Simulation summary

At the DFT-PBEsol level, the (11-20) surface of Pt3Ni4 [R-3m] (5.3 Å film) shows a surface energy σ of 2.31 J m⁻². According to DFT (LDA), zinc diarsenide (ZnAs2) [#98] has a computed widest DOS gap near the Fermi level E_F of 0.426 eV and a computed gap between the highest occupied and lowest unoccupied levels of 0.426 eV. Measurements on ZnAs2 (P21/c) find a band gap of 0.9 eV (298 K). According to PET-MAD-S 1.6 (machine-learned potential), ZrIrP [#189] has a lowest ω_opt(Γ) (< 0 if imaginary) of 79.20 cm^-1. According to DFT-PBEsol, Ga substituting for Ni (site 5 of 5) in MnFe2Pt2Ni5 [P4mm] (10% Ga) has a density of electronic states g(E) within roughly 0.4 eV on either side of the Fermi level of 1.107 states/eV per atom, a spin polarisation near the Fermi level of -32.24 %, a total magnetization of the cell of 23.41 μB and a largest single-site spin moment (m_max) of 3.166 μB. According to optPBE-vdW, a neutral Ca antisite on the Pd site (Ca_{Pd}) in Ca2RhPdN [#123] (40-atom cell, from the pure elements) (remark: doubtful: it includes the strain energy of another functional's geometry) has an energy of formation of 1.01 eV. According to DFT-PBEsol, the Cd3S2Te(010) surface [#43] (12.8 Å film) has an IP of 5.67 eV. At the DFT-PBEsol level, Fe substituting for Rh in RhCo2Ni3Al6 [P4mm] (1 in 4) shows a density of electronic states g(E) within roughly 0.4 eV on either side of the Fermi level of 0.483 states/eV per atom and a largest single-site spin moment (m_max) of 0.162 μB. According to DFT-PBEsol, S replacing N (S_{N}) (4-fold site) in K2BC3N3 [#43] (1 in 12) has a total magnetization of the cell of 1 μB and a largest single-site spin moment (m_max) of 0.279 μB. At the MS-PBEl level, a neutral U vacancy defect (Vac_{U}) in UMn4P2 [#136] (28-atom cell) (remark: doubtful) shows a density of electronic states g(E) within roughly 0.4 eV on either side of the Fermi level of 1.043 states/eV per atom, a spin polarisation near the Fermi level of -17.79 %, a total magnetization of the cell of 17.09 μB and a largest single-site spin moment (m_max) of 1.465 μB. At the mBEEF level, the (010) surface of FrZnI3 [Cmc21] (22.1 Å film) shows an IP of 6.41 eV. At the MS2 level, the Ga2AlPAs2(010) surface [#44] (11.9 Å film) shows an IP of 5.38 eV. According to PET-OMat-S (machine-learned potential), a neutral Al vacancy in Ca3Mg2Al [Cmmm] (36-atom cell, from the pure elements) has an energy of formation of 0.84 eV.